Simulation summary

| formula | case | functional | remark | result |
|---|---|---|---|---|
| single Si vacancy in the near-interface region of HfSiO4 on (001)-oriented Si | 8.6 Å into the Si from interface 1, the upper (001) face of Si against HfSiO4, at a site bonded to 4 Si | HISS | one site in one model; the defect moves or rebonds away from this site; not converged with the cell's size; the same calculation in HSE06 missed its lab check | effective correlation energy U (charge 0) 0.34 eV; effective correlation energy U (charge -1) 0.59 eV |
| an O vacancy near the interface of amorphous HfO2 on amorphous Al2O3 | 3.0 Å into the amorphous Al2O3 from interface 1, at a site bonded to 3 Al | HISS | one site in one model; not converged with the cell's size; a lower structure may be missing; the same calculation in HSE06 missed its lab check | effective correlation energy U (charge +1) -0.67 eV |
| Pt on Si's site near the interface of pseudomorphic Si0.75Ge0.25 on Si(001) | 2.1 Å into the Si0.75Ge0.25 from interface 1, at a site bonded to 4 Si | HSE06 hybrid DFT | one site in one model | effective correlation energy U (charge +1) 0.18 eV; effective correlation energy U (charge 0) 0.66 eV; effective correlation energy U (charge -1) 0.31 eV |
| interstitial C near the interface of nitrided SiO2 on the polar faces of 4H-SiC | 0.6 Å into the amorphous SiO2 from interface 2, the C face, (000-1), of 4H-SiC against nitrided SiO2, bonded to 1 C + 3 Si at charge +2, bonded to 1 C + 2 Si at charge -4 | r2SCAN meta-GGA | one site in one model; includes a wider rearrangement of the stack; its rebonding leaves an atom further out short of a bond; the defect moves or rebonds away from this site; not converged with the cell's size; the same calculation in HSE06 missed its lab check | effective correlation energy U (charge -2) -0.11 eV |